DFT results

At the r2SCAN on r2SCAN+rVV10 geometries level, a surface W atom (bonded to 10 W, and to N of the adsorbate; 0.1 Å above the adsorbate-free surface's top heavy atom) beside intact adsorbed aniline on bare W(110) (coverage 0.88 per nm²) shows a ground-state partial charge on W from Bader analysis of 0.22 e and a W Bader charge (core-hole state, incl. hole charge) of -0.37 e.